Compound	Functional	Remark	Activation enthalpy at 298 K (one step) [kJ/mol]
the gas-phase reaction BiH2(vinyl) → BiH + C2H4	r2SCAN-D4//PBE0-D3(BJ)	not checked against measurements; the products need a change of spin	101.6